First-principles data

Sb replacing Si (Sb(Si)) (site 1 of 3) in TaSi3C2Ge2 [Cm] (1 in every 9 substituted) was studied in DFT-PBEsol, where its lattice parameter a equals 9.865 Å, its lattice constant b equals 3.021 Å, its lattice parameter c equals 8.123 Å, its mean dopant–neighbour distance over the 3 closest atoms equals 2.140 Å and its change in cell volume per atom equals 4.946 %.
A 2D form of PAsO4 was studied in revPBE+D3(BJ), where its E_vac − E_CBM equals 4.08 eV.
InScYN3 [P3m1] was studied in DFT-PBE (remark: without LO-TO splitting), where its top zone-centre optical mode equals 573 cm⁻¹.
Within PET-OMat-S (machine-learned potential), CsVAs2Te7 [C2] is found to have an E_form of -0.18 eV/atom.